Computed values

We ran PBEsol ΔSCF on r²SCAN+rVV10 geometries on a surface Hf atom (bonded to 5 O and N; 1.3 Å below the surface's top heavy atom; one of 4 alike) of aminated (001) surface of monoclinic HfO2 with 3.8 bridging NH2 and 3.8 bridging OH groups per nm² (remark: its lab check passed, but had no case like this; the surface is metastable, as it has a lower form; less sure for a transition metal in a compound) and found that its E_B(Hf 4f7/2) − E_B(substrate Hf 4f7/2) is -0.16 eV. When a Hf atom (in C6H18HfN3OZn; bonded to O and 3 N) of the adsorbed product of the step Zn-O-H* + Hf(NMe2)4 → Zn-O-Hf(NMe2)3* + HNMe2 (earlier: ZnMe2 binds at O-H and loses Me as CH4, then H2O replaces the grafted group's Me with OH, releasing CH4) on (101) surface of α-cristobalite SiO2 with a single-silanol density of 4.9 nm⁻² (0.61 nm⁻² coverage) is calculated with HSE06 ΔSCF on r²SCAN+rVV10 geometries (remark: not checked against measurements; the product may have lower forms; less sure for a transition metal in a compound), the Hf 4f7/2 core-level shift referenced to Hf bound to 4 N in gaseous TDMAH is 0.87 eV.